First-principles data

Formula	Symmetry	Theory	Remark	Incompressibility [GPa]
SrAs2S4	No. 1	MACE-MPA-0 (machine-learned potential)	-	18
ZrCo4P2	P42/mnm	r2SCAN	doubtful	173
In2AsSb	Pmc21	PET-OMat-S (machine-learned potential)	-	43
Ti2W2C3	No. 12	PBEsol	-	268
CaY2Se4	No. 74	PET-OMAD-S (machine-learned potential)	-	42
SrSn2Te3	No. 71	PBEsol	-	42
In6AsSb5	No. 38	PBEsol	-	49
La3Bi2Se	No. 164	PBEsol	-	59